NbSi2C3 [P3m1], pressure: 6 GPa
functional: r2SCAN meta-GGA
electronic density of states near the Fermi level (within about 0.4 eV): 0.203 states/eV per atom

C6N4 [P-43m]
functional: rVV10
E_form: 0.34 eV/atom

SrPtSbAs [Cm]
functional: DFT (PBEsol)
cell volume per atom: 24.0 Å3/atom

CaRhAs [P213], pressure: 4 GPa
functional: PET-OMAD-S (machine-learned potential)
cell volume per atom: 20.2 Å3/atom